Calculated properties

r2SCAN shifted to the HSE06 gap predicts that RbAg(SO4)2 [P-1] has a computed absorption onset relative to the band gap of 0.22 eV, an E_onset (direct absorption, α = 10/μm) of 2.41 eV, a 589 nm absorption coefficient due to k-conserving transitions of 0.00 per μm and a limiting efficiency of a 0.5-micrometre-thick solar cell based on the direct absorption spectrum of 13.9 %.
r2SCAN+rVV10 shifted to the HSE06 gap predicts that RbPr2CuS4 [Cmcm] (remark: 4f levels left out) has a computed absorption onset relative to the band gap of 1.14 eV, an E_onset (direct absorption, α = 10/μm) of 3.35 eV, a 589 nm absorption coefficient due to k-conserving transitions of 0.80 per μm and a limiting efficiency of a 0.5-micrometre-thick solar cell based on the direct absorption spectrum of 13.7 %.
r2SCAN+rVV10 shifted to the HSE06 gap predicts that TaS2Br [Cmcm] has a computed absorption onset relative to the band gap of 0.01 eV, an E_onset (direct absorption, α = 10/μm) of 2.63 eV, a 589 nm absorption coefficient due to k-conserving transitions of 9.2 per μm and a limiting efficiency of a 0.5-micrometre-thick solar cell based on the direct absorption spectrum of 32.4 %.
r2SCAN shifted to the HSE06 gap predicts that Ag2HgO2 [P4_32_12] has a computed absorption onset relative to the band gap of 0.76 eV, an E_onset (direct absorption, α = 10/μm) of 2.81 eV, a 589 nm absorption coefficient due to k-conserving transitions of 0.89 per μm and a limiting efficiency of a 0.5-micrometre-thick solar cell based on the direct absorption spectrum of 15.6 %.
r2SCAN+rVV10 shifted to the HSE06 gap gives AgNbS3 [P-1] a computed absorption onset relative to the band gap of 0.15 eV, an E_onset (direct absorption, α = 10/μm) of 1.31 eV, a 589 nm absorption coefficient due to k-conserving transitions of 34 per μm and a limiting efficiency of a 0.5-micrometre-thick solar cell based on the direct absorption spectrum of 16.9 %.
r2SCAN+U shifted to the HSE06 gap predicts that Ca2Cr2O7 [C2/m] has a computed absorption onset relative to the band gap of 0.10 eV, an E_onset (direct absorption, α = 10/μm) of 2.37 eV, a 589 nm absorption coefficient due to k-conserving transitions of 0.00 per μm and a limiting efficiency of a 0.5-micrometre-thick solar cell based on the direct absorption spectrum of 15.3 %.
r2SCAN+rVV10 shifted to the HSE06 gap gives Rb3Np3ZrS8 [R-3m] a computed absorption onset relative to the band gap of 0.12 eV, an E_onset (direct absorption, α = 10/μm) of 1.61 eV, a 589 nm absorption coefficient due to k-conserving transitions of 19 per μm and a limiting efficiency of a 0.5-micrometre-thick solar cell based on the direct absorption spectrum of 27.4 %.
r2SCAN+rVV10 shifted to the HSE06 gap predicts that C32H34N4O10 [P-1] has a computed absorption onset relative to the band gap of 0.04 eV, an E_onset (direct absorption, α = 10/μm) of 3.21 eV, a 589 nm absorption coefficient due to k-conserving transitions of 0.00 per μm and a limiting efficiency of a 0.5-micrometre-thick solar cell based on the direct absorption spectrum of 7.8 %.
r2SCAN+rVV10 shifted to the HSE06 gap gives AuGa4S7 [Pmn2_1] a computed absorption onset relative to the band gap of 0.02 eV, an E_onset (direct absorption, α = 10/μm) of 0.75 eV and a limiting efficiency of a 0.5-micrometre-thick solar cell based on the direct absorption spectrum of 19.5 %.
r2SCAN+U shifted to the HSE06 gap gives CsUMoO6 [Imma] a computed absorption onset relative to the band gap of 0.81 eV, an E_onset (direct absorption, α = 10/μm) of 2.22 eV, a 589 nm absorption coefficient due to k-conserving transitions of 7.4 per μm and a limiting efficiency of a 0.5-micrometre-thick solar cell based on the direct absorption spectrum of 1.9 %.
r2SCAN shifted to the HSE06 gap predicts that AgCuZrSe3 [Cmcm] has a computed absorption onset relative to the band gap of 0.11 eV, an E_onset (direct absorption, α = 10/μm) of 1.96 eV, a 589 nm absorption coefficient due to k-conserving transitions of 18 per μm and a limiting efficiency of a 0.5-micrometre-thick solar cell based on the direct absorption spectrum of 26.2 %.
r2SCAN+U shifted to the HSE06 gap predicts that GaV2O6 [P42nm] has a computed absorption onset relative to the band gap of 0.08 eV, an E_onset (direct absorption, α = 10/μm) of 2.56 eV, a 589 nm absorption coefficient due to k-conserving transitions of 0.00 per μm and a limiting efficiency of a 0.5-micrometre-thick solar cell based on the direct absorption spectrum of 13.0 %.